tetragonal Hf2AuAs4 (P-4m2, No. 115); WC (remark: doubtful: it includes the strain energy of another functional's geometry); formation energy: -0.6 eV/atom
C16H8F4I2N2O2 (P-1); HSE06+D3; longest F–neighbour distance in the first coordination sphere: 1.344 Å
trigonal Ni2AgSn2 (P3m1, No. 156); LDA; average DOS within approximately ±0.2 eV of the Fermi level: 0.365 states/eV per atom
monoclinic As2SSe2 (C2/m, No. 12), at 0.5 GPa; rev-vdW-DF2; atomic volume: 23 Å^3/atom
tetragonal MgCdZn2Se4 (I-42m, No. 121); GGA-PBEsol; average electron effective mass: 0.11 mₑ
monoclinic PdFe6 (C2/m, No. 12); PBEsol+DMFT; maximum long-time d-shell magnetic moment in the paramagnetic phase: 2.266 Bohr magnetons; max. instantaneous d moment: 2.607 Bohr magnetons
pyrochlore bismuth stannate (Fd-3m, No. 227), [110] axis strained uniaxially by +2%; revTPSS; median photon energy hν for optical transitions: 5.985 eV; strain energy E_s: 3.141 meV atom⁻¹; uniaxial stress σ (positive in tension): 3.753 GPa
tetragonal Ca2NiO3Br (P4/nmm, No. 129); r²SCAN (remark: doubtful: it includes the strain energy of another functional's geometry); formation energy: -2.3 eV/atom